HISS gives a sheet of Mo3 Re1 S10 W1 (Cm, No. 8) (2 layers) a work function of 4.5 eV.
DFT-HSE06 predicts that the (1 0 0) facet of D022 WNi3 (8.9 Å film) has a work function of 4.9 eV.
r2SCAN+D3(BJ)-ATM gives a sheet of Hf2 S8 Ta1 Zr1 (C2/m, No. 12) (2 layers) a work function of 5.3 eV.
OFR2 gives the (110) surface of Au4Ag4Sn (I4/mmm) (18.9 Å film) a work function of 4.5 eV.
DFT-HSE06 predicts that the (1 0 0) facet of Pd3 Te2 (Cmcm, No. 63) (5.8 Å film) has a work function of 4.7 eV.
DFT-PBEsol predicts that the (1 0 0) facet of Mg2 Pd1 (I4/mcm, No. 140) (12.6 Å film) has a work function of 3.4 eV.
HISS predicts that a (001) film of Ta1 V5 W6 (about 13 Å thick ({110} on the underlying cubic axes), with Nb for the outermost V) has a work function of 5.1 eV.
DFT-r2SCAN gives the (10-10) facet of Pd2 Si1 Y1 (P6_3/mmc, No. 194) (3.7 Å film) a work function of 3.5 eV.